DFT results

Dy<sub>2</sub>O<sub>3</sub> (P-3m1) (on the lattice of Pm2O3) was studied in LDA, where its magnetic moment per atom equals 2.00 Bohr magnetons per atom. Within r²SCAN, Gd<sub>2</sub>CuO<sub>4</sub> (I4/mmm) (at 8 GPa) is found to have a magnetic moment per atom of 2.01 Bohr magnetons per atom.